DFT results

- AuCoO₂ (R3̄m, no. 166), neutral vacancy on the oxygen sublattice (V_O), 28-atom cell: B3LYP calculated widest gap near the Fermi level 1.971 eV, calculated gap between filled and empty levels 1.971 eV
- Sc₅Ir₃ (P6₃/mcm, no. 193), neutral interstitial oxygen (Oᵢ), 32-atom cell, Ir-rich: r²SCAN+D3(BJ) defect formation energy -5.96 eV
- PbMn₂I₆ (C2/m, no. 12): DFT (LDA) net moment 1.11 μB/atom
- Ag₂B₂SSe₃ (C2, no. 5), (100) surface, 9.0 Å film: DFT-HSE06 surface energy 0.41 J/m2
- Ba₂AuSi (R3m, no. 160): PET-MAD-S 1.6 (machine-learned potential) energy of formation -0.61 eV/atom
- La2Ni2Ga (Cmmm), neutral Ni vacancy, 30-atom cell: DFT-HSE06 density of states within about 0.4 eV of the Fermi level 0.594 states/eV per atom
- MgGaVS₃Se (Cm, no. 8): DFT-PBEsol reflectance at 589 nm 23.38 %, refractive index at 589 nm 2.867, extinction coefficient at 589 nm 0.112, refractive index at 193 nm 1.958, extinction coefficient at 193 nm 1.565
- V₂Pd₃ (Cmcm, no. 63), (100) surface, 13.5 Å film: DFT-r2SCAN net moment 0.75 μB/atom
- Zr₄IrPt (P4/mcc, no. 124): DFT-PBEsol volume 19.6 Å³/atom
- Ti₃Ir₂Ge₃ (P6̄2m, no. 189), aluminum atom occupying a germanium lattice site (Al_Ge), 1 in 9: BLYP density of states within about 0.4 eV of the Fermi level 0.655 states/eV per atom
- Zr₂Ta₃C₅ (I4/mmm, no. 139), neutral vacancy on the tantalum sublattice (V_Ta) (site 2 of 2), 50-atom cell, from the pure elements: DFT-r2SCAN defect formation energy 3.87 eV
- Rb2FeH4 (I4/mmm): MACE-MPA-0 (machine-learned potential) energy of formation 0.00 eV/atom
- TaGe₂ (P3₁12, no. 151), neutral vacancy on the germanium sublattice (V_Ge), 27-atom cell, Ge-rich: DFT-r2SCAN (remark: doubtful: it includes the strain energy of another functional's geometry) defect formation energy 1.06 eV
- L12 MnNi₃: DFT-HSE06 density of states within about 0.4 eV of the Fermi level 0.307 states/eV per atom, spin polarisation near the Fermi level -23.33 %, largest spin moment on one atom 3.842 μB; vs experiment: ordered moment 3.18 μB (Cu3Au type, ordered, for Mn, 298 K, neutron diffraction)
- MgLaCuZn (F4̄3m, no. 216): DFT-r2SCAN density of states within about 0.4 eV of the Fermi level 0.530 states/eV per atom
- Hf4Ti3N7 (R3m), C substituting for N (site 5 of 7), 14.3% C: DFT (LDA) density of states within about 0.4 eV of the Fermi level 0.329 states/eV per atom
- NbPtSi (Pnma, no. 62), cobalt atom occupying a platinum lattice site (Co_Pt), 12.5% Co: DFT-HSE06 density of states within about 0.4 eV of the Fermi level 0.380 states/eV per atom
- YSc₂Al (P4mm, no. 99), indium atom occupying an aluminum lattice site (In_Al), 1 in 8: DFT-r2SCAN density of states within about 0.4 eV of the Fermi level 1.137 states/eV per atom
- PuBi (Fm-3m), W substituting for Pu, 1 in 16: DFT (LDA) (remark: doubtful: it includes the strain energy of another functional's geometry) substitution energy 3.93 eV
- CsGeO₆I (P312, no. 149), neutral interstitial hydrogen (Hᵢ), 27-atom cell: DFT-r2SCAN net spin moment of the cell 1 μB, largest spin moment on one atom 0.174 μB
- Ti₂MoCo (Fm3̄m, no. 225): DFT-PBEsol density of states within about 0.4 eV of the Fermi level 0.915 states/eV per atom
- Rh₃Ni (I4/mmm, no. 139), neutral rhodium-on-nickel antisite (Rh_Ni), 32-atom cell: DFT-PBEsol density of states within about 0.4 eV of the Fermi level 1.472 states/eV per atom, net spin moment of the cell 0.001 μB, largest spin moment on one atom 0.000 μB
- ZrNi₄P₂ (P4₂/mnm, no. 136), (001) surface, 3.5 Å film: DFT (LDA) work function 4.77 eV
- Sr₄CaO₅ (I4/m, no. 87), (110) surface, 16.9 Å film: DFT-r2SCAN surface energy 1.01 J/m2
- Ga₂Se₅ (C2/m, no. 12): HSE06+D3 mean spacing of the layers 6.373 Å
- Sr₄Zn₂SbP₃ (Cm, no. 8): MACE-MPA-0 (machine-learned potential) volume 27.1 Å³/atom
- GeS₂ (P4₂/nmc, no. 137), vanadium atom occupying a germanium lattice site, 1 in 8: r²SCAN+D3(BJ) lattice constant a 3.494 Å, lattice constant c 10.93 Å, mean distance from the doped site to its 4 nearest neighbours 2.196 Å, change in volume per atom 0.242 %
- Zr₈NO₃ (C2/m, no. 12), neutral vacancy on the zirconium sublattice (V_Zr) (site 2 of 3), 36-atom cell, from the pure elements: DFT-HSE06 (remark: doubtful: it includes the strain energy of another functional's geometry) defect formation energy 3.22 eV
- ZrRuIrAl (F4̄3m, no. 216), (110) surface, 8.8 Å film: DFT-r2SCAN surface energy 2.39 J/m2
- GdAlO₃ perovskite, (100) surface, 8.0 Å film: DFT-PBEsol net moment 1.40 μB/atom
- Na₃AuO₂ (P4₂/mnm, no. 136), magnesium atom occupying a gold lattice site (Mg_Au), 1 in 8: DFT-HSE06 substitution energy -0.71 eV
- Ca3MgN (Pm-3m), Fe substituting for Mg, 1 in 8: r²SCAN+rVV10 (remark: doubtful: the cells may be in different spin or electronic states, so their differences needn't come from the stated change) substitution energy 1.33 eV